With r2SCAN+rVV10 with HSE06 band edges, we obtain for cubic PbSe(100) covered by trigonal B₂O₃(011̄1) a valence band lineup (B₂O₃ measured from PbSe) of -5.16 eV and a conduction band lineup (B₂O₃ measured from PbSe) of 3.04 eV. With r2SCAN+rVV10 with HSE06 band edges, we obtain for hexagonal WSe₂(0001) covered by stannite Ag₂ZnSnS₄(001) a valence band lineup (Ag₂ZnSnS₄ measured from WSe₂) of -0.173 eV and a conduction band lineup (Ag₂ZnSnS₄ measured from WSe₂) of -0.263 eV. With r2SCAN+rVV10 with HSE06 band edges, we obtain for rhombohedral CaSnF₆(011̄2) covered by 4H SiC(101̄0) a valence band lineup (SiC measured from CaSnF₆) of 5.17 eV and a conduction band lineup (SiC measured from CaSnF₆) of 0.346 eV. Calculations on chalcopyrite CuInTe₂(110) covered by cubic LiI(110), coincidence cell 2 with r2SCAN+rVV10 with HSE06 band edges yield a valence band lineup (LiI measured from CuInTe₂) of -1.71 eV and a conduction band lineup (LiI measured from CuInTe₂) of 2.43 eV.